{"formula": "Mn at the Σ9 (114)[1-10] symmetric tilt grain boundary in fcc Ir", "case": "one solute atom per 1.25 nm²", "xc": "r2SCAN", "remark": "this method missed its lab check", "solute binding energy at the most stable site relative to a substitutional site in bulk Ir, negative if bound [eV]": -0.34}